PBE0-D3(BJ)//ωB97X-D3(BJ) run on gaseous NbCl4(NEtMe), name: tetrachloro(ethylmethylamido)niobium (remark: not checked against measurements; the ion is at best metastable) finished: adiabatic ionization potential = 8.23 eV
ωB97M-V//ωB97X-D3(BJ) run on gaseous WO(NEt2)2, name: bis(diethylamido)oxotungsten (remark: not checked against measurements) finished: adiabatic ionization potential = 6.21 eV
ωB97M-V//ωB97X-D3(BJ) run on gaseous LaCl2(CO), name: carbonyldichlorolanthanum (remark: not checked against measurements) finished: adiabatic ionization potential = 6.20 eV
ωB97M-V//ωB97X-D3(BJ) run on gaseous Nb(iPr)Cl3, name: trichloro(isopropyl)niobium (remark: not checked against measurements) finished: adiabatic ionization potential = 7.22 eV
ωB97M-V//ωB97X-D3(BJ) run on gaseous CrO2H(NMe2), name: (dimethylamido)hydridodioxochromium (remark: not checked against measurements; unsure, as CCSD(T) disagrees; the double hybrid and the other functionals disagree; spin-contaminated) finished: IE_ad (rearranged cation structure) = 6.57 eV
B2GP-PLYP-D3(BJ)//ωB97X-D3(BJ) run on gaseous NbCl4(NHtBu), name: (tert-butylamido)tetrachloroniobium (remark: not checked against measurements; the ion is at best metastable) finished: adiabatic ionization potential = 8.61 eV
ωB97M-V//ωB97X-D3(BJ) run on gaseous TiCl3(NMe2), name: trichloro(dimethylamido)titanium (remark: not checked against measurements; the ion is at best metastable) finished: adiabatic ionization potential = 8.74 eV
B2GP-PLYP-D3(BJ)//ωB97X-D3(BJ) run on gaseous SeCl(OtBu), name: (tert-butoxo)chloroselenium (remark: not checked against measurements; the ion is at best metastable) finished: adiabatic ionization potential = 8.29 eV